[MACE-MPA-0 (machine-learned potential)] CN4Zr5 (C2/m) (remark: without LO-TO splitting): ω_max(Γ) = 523 cm^-1
[MACE-MPA-0 (machine-learned potential)] GaInN2 (P3m1) (remark: without LO-TO splitting): ω_max(Γ) = 634 cm^-1
[PET-OMat-S (machine-learned potential)] C3Nb2Ta (Amm2) (remark: without LO-TO splitting): ω_max(Γ) = 515 cm^-1
[DFT-LDA] zirconium disulphide, 2D slab, +2.4% in-plane uniaxial strain perpendicular to the shortest lattice vector (remark: without LO-TO splitting): ω_max(Γ) = 343 cm^-1
[DFT (r2SCAN)] KNaH2 (P4/mmm), +4.5% shear strain between [110] and [001] (remark: doubtful; without LO-TO splitting): ω_max(Γ) = 840 cm^-1
[PET-OMat-S+D3(BJ) (machine-learned potential)] BeSe2Zn (P3m1), applied [0001]–[11-20] shear of +3% (remark: without LO-TO splitting): ω_max(Γ) = 517 cm^-1
[PET-OMat-S (machine-learned potential)] BaHScSi (P3m1), lattice fixed to that of BaAlSiH (remark: without LO-TO splitting): ω_max(Γ) = 1074 cm^-1
[PET-OMat-S+D3(BJ) (machine-learned potential)] GaInSSe, 2D slab (remark: without LO-TO splitting): ω_max(Γ) = 299 cm^-1
[PET-MAD-S 1.6 (machine-learned potential)] AgPt2Zn (Pmmm), +2% (100) biaxial strain, out-of-plane dimension fixed (remark: without LO-TO splitting): ω_max(Γ) = 171 cm^-1
[DFT-LDA] MgZnTe2 (R3m) (remark: without LO-TO splitting): ω_max(Γ) = 273 cm^-1
[PET-MAD-S 1.6 (machine-learned potential)] CuGaSTe (R3m), +2% uniaxial strain along [0001], other dimensions held (remark: without LO-TO splitting): ω_max(Γ) = 370 cm^-1
[PET-OMat-S (machine-learned potential)] rock-salt VN (Fm-3m) (remark: without LO-TO splitting): ω_max(Γ) = 353 cm^-1